Compound & Space group & System & Method & Remark & Result \\
\hline
Co$_2$VHfSi$_2$ & Pmn2$_1$, #31 & - & LDA & doubtful: it includes the strain energy of another functional's geometry & energy of mixing from HfCoSi and VCoSi in the Pnma structure 32.55 meV/atom \\
Y4Pd3Ge & Pmm2 & neutral H interstitial, 32-atom cell, from the pure elements & r²SCAN+SOC & doubtful: it includes the strain energy of another functional's geometry & formation energy -0.55 eV \\
In$_2$MgAs$_2$(11-20) surface & P6$_3$/mmc, #194 & 8.1 Å thick layer & LDA & - & work function 4.34 eV \\
Zn$_4$BeS$_5$(11-20) surface & R3m, #160 & 5.6 Å thick layer & PBEsol & - & electron affinity 3.83 eV \\